Simulation summary

[AM05] cubic Laves phase Au₂Pb, (001) biaxial strain, ε = -1.5%: lowest optical phonon at the zone centre (negative if imaginary) = -26.28 cm⁻¹
[r²SCAN+rVV10] V₄InC₂As in #187: density of states within about 0.2 eV of the Fermi level = 0.615 states/eV per atom